Compound & Space group & Method & Remark & Magnetic moment [μB/atom] \\
\hline
Li4MnGaAs3 & Pmmn, No. 59 & r2SCAN+rVV10 & - & 0.0 \\
barium gallate & P6_322, No. 182 & GGA-PBE & - & 0.0 \\
Ruddlesden-Popper Sr2FeO4 & - & r²SCAN & the magnetic order is undecided & 0.5 \\
MnSc2S4 & Fd-3m, No. 227 & r²SCAN & - & 0.0 \\
TbPd4Au3 & I4/mmm & r²SCAN & 4f moments left out & 0.0 \\
Mn5AlTe8 & P3m1, No. 156 & r2SCAN+rVV10 & - & 0.0 \\
zinc hydroxide & Pna2_1, No. 33 & r2SCAN+rVV10 & - & 0.0 \\
Fr2SnAs2 & Ibam, No. 72 & r²SCAN & - & 0.0 \\
Zr2CoSi2 & C2/m & r²SCAN & - & 0.0 \\
TaTc2Si & Cmcm & r²SCAN & - & 0.0 \\
Cs2CuF6 & I4/mmm, No. 139 & r²SCAN & the magnetic order is undecided & 0.1 \\
VCl3 & Fddd & GGA-PBE & - & 0.5 \\
KAu3Sn2 & C2/m, No. 12 & r²SCAN & - & 0.0 \\
Y3Ni2Ge4 & C2/m, No. 12 & r²SCAN & - & 0.0 \\
Na2CdSiS4 & Pmn2_1, No. 31 & r²SCAN & - & 0.0 \\
Fe2O(PO4) & C2/c, No. 15 & r2SCAN+U & - & 0.0 \\